Computed values

| crystal | space group | theory | remark | highest Γ-point phonon frequency [cm⁻¹] |
|---|---|---|---|---|
| ZrNiAuAl | P-3m1 | SevenNet-0 (machine-learned potential) | without LO-TO splitting | 283 |